reaction (CH3)2NNH2* → CH3N(CH2)NH2* + H* on Ru(0001) precovered with 1.3 hfac per nm², 1.59 nm² cell, hfac: hexafluoroacetylacetonate by RPBE//rev-vdW-DF2 -> intrinsic activation energy of the surface step, from the adsorbed reactant 0.69 eV
the reaction Al(CH3CH(CH2)CH3)(Me-amd)* → Al(Me-amd)* + CH3CH(CH2)CH3* on Al/Cu-terminated η2-CuAl(001) (axes b < c < a), Me-amd: N,N'-dimethylacetamidinate by optB88-vdW//rev-vdW-DF2 (remark: the same calculation in rev-vdW-DF2 missed its lab check; a much lower path may exist) -> intrinsic activation energy of the surface step, from the adsorbed reactant 1.72 eV
reaction Rh(MeCp)(chd)* → Rh(MeCp)* + chd* on Rh(111) precovered with 7.6 O per nm², 1.57 nm² cell, chd: 1,3-cyclohexadiene by RPBE//rev-vdW-DF2 (remark: includes a transfer of charge that depends on the cell, and is probably overstated; the layer has a lower arrangement that the search missed; the search may have missed a lower arrangement of the layer; DFT didn't follow the whole path) -> intrinsic activation energy of the surface step, from the adsorbed reactant 1.35 eV
elementary step Ir(CH2CHCH2)(CO)3* → Ir(CH2CHCH)(CO)3* + H* on H-covered Ir(211) with 5.5 preadsorbed H atoms per nm², slab area 1.82 × 10⁻¹⁴ cm² per cell by RPBE//rev-vdW-DF2 (remark: an adsorbed state may be short-lived; it may split as it lands) -> intrinsic activation energy of the surface step, from the adsorbed reactant 0.75 eV
COOH* → CO2* + H* on the Al-terminated D0₂₃ ZrAl3(110) surface by r2SCAN+rVV10//rev-vdW-DF2 (remark: the same calculation in rev-vdW-DF2 missed its lab check) -> intrinsic activation energy of the surface step, from the adsorbed reactant 1.36 eV
reaction SiH2I2* → SiH2I* + I* on Ni/Si-terminated NiSi(111) precovered with 1.9 (EtCp) per nm², slab area 1.54 × 10⁻¹⁴ cm² per cell by optB88-vdW//rev-vdW-DF2 (remark: the same calculation in rev-vdW-DF2 missed its lab check on clean surfaces' barriers) -> intrinsic activation energy of the surface step, from the adsorbed reactant 0.00 eV, reverse activation energy relative to the separately adsorbed products 1.53 eV, E_a,app (from the gas-phase reactant) -0.93 eV
CoH(PF3)3* → CoH(PF3)2* + PF3* on Co/Si-terminated CoSi2(110) by rev-vdW-DF2 (remark: this method missed its lab check) -> intrinsic activation energy of the surface step, from the adsorbed reactant 0.81 eV
reaction Mo(CH2CHCH2)Cp(CO)2* → MoCp(CO)2* + CH2CHCH2* on Mo(321) precovered with 10.8 H per nm², slab area 1.67 × 10⁻¹⁴ cm² per cell by rev-vdW-DF2 (remark: this method missed its lab check on clean surfaces' barriers; an adsorbate's ring lies on the surface, and has nearly left its metal) -> intrinsic activation energy of the surface step, from the adsorbed reactant 0.67 eV
reaction SiH3Cl* → SiH3* + Cl* on Si-terminated Mo3Si(110) precovered with 8.9 Cl per nm², slab area 1.35 × 10⁻¹⁴ cm² per cell by r2SCAN+rVV10//rev-vdW-DF2 (remark: the same calculation in rev-vdW-DF2 missed its lab check on clean surfaces' barriers; the saddle has no imaginary mode on a rigid slab; the layer rearranges into a higher form than its reference, and a lower one may exist; DFT didn't follow the whole path) -> intrinsic activation energy of the surface step, from the adsorbed reactant 2.82 eV, E_a,app (from the gas-phase reactant) 2.49 eV
the reaction (CH3)3CNH* → CH3C(CH3)NH* + CH3* on Hf/N-terminated HfN(100) by RPBE//rev-vdW-DF2 -> intrinsic activation energy of the surface step, from the adsorbed reactant 1.45 eV
the reaction SiH3CH3* → CH3* + SiH3* on Si-terminated C54-TiSi2(111) precovered with 8.8 Br per nm², 1.36 nm² cell by rev-vdW-DF2 (remark: this method missed its lab check on clean surfaces' barriers; the surface itself rearranges; an adsorbed state may be short-lived; the layer has a lower arrangement that the search missed; the search may have missed a lower arrangement of the layer; may include a further rebuilding of the surface; the layer is metastable; only an estimate, as no saddle converged) -> intrinsic activation energy of the surface step, from the adsorbed reactant 2.13 eV
reaction Al(Cp)* → Al* + (Cp)* on Al-terminated NiAl(100) by RPBE//rev-vdW-DF2 (remark: an adsorbate's ring lies on the surface, and has nearly left its metal; the barrier may be far too high, as the path may not begin at the reactant's lowest pose) -> intrinsic activation energy of the surface step, from the adsorbed reactant 0.51 eV